DFT results

VIr$_2$Rh (No. 123), (110) plane strained biaxially by +2% by r²SCAN (remark: without LO-TO splitting) => highest zone-center phonon frequency 203 cm⁻¹
V$_2$Pt$_3$Zn (No. 123) by GGA-PBEsol => resistivity times mean free path, ρλ (in the basal plane) 8.784 10⁻¹⁶ Ω m², resistivity times mean free path, ρλ (along c) 12.54 10⁻¹⁶ Ω m², Poisson's ratio (Hill average) 0.284, longitudinal speed of sound in a polycrystal 5.162 km/s, transverse speed of sound in a polycrystal 2.833 km/s, elastic Debye temperature 391.4 K
Mg$_2$CdZnO$_4$ (No. 8), (001) plane strained biaxially by +1% by r2SCAN+D3(BJ)-ATM => energy relative to the unstrained cell 1.225 meV/atom, mean in-plane stress, positive in tension 1.530 GPa
IrAg$_7$ (No. 225) by PET-OMat-S (machine-learned potential) => lowest optical phonon at the zone centre (negative if imaginary) 74.87 cm⁻¹
CsPbInCl6 (P312), -1.6% uniaxial strain along [11-20] by r2SCAN+rVV10 => volume 35.8 Å³ per atom
Na$_2$LaScSeS$_3$ (No. 6), (010) plane strained biaxially by +2% by vdW-DF3-opt2 => volume 23.9 Å³ per atom
Pb$_5$SnTe$_6$ (No. 12), (100)-plane biaxial strain: +2.25%, cell clamped out of plane by N12 => energy relative to the unstrained cell 8.660 meV/atom, mean in-plane stress, positive in tension 1.828 GPa
MoWS6 (C2/m) by r²SCAN (remark: doubtful: the cell and its end members may not have kept one structure) => energy of mixing from MoS3 and WS3 in the Imma structure -1.266 meV/atom
CsNaLiP (No. 160) by B3PW91 => volume 31.1 Å³ per atom
CaMgAgAuCd (No. 20) by PBEsol+D3(BJ) => formation energy -0.36 eV per atom
In5PAs2Sb2 (Imm2), +1.2% shear strain between [100] and [001] by HSE => calculated smallest direct gap 0.301 eV
GaAl$_4$PAs$_4$ (No. 44), P = 3 GPa by rMS-RPBEl => calculated band gap 1.66 eV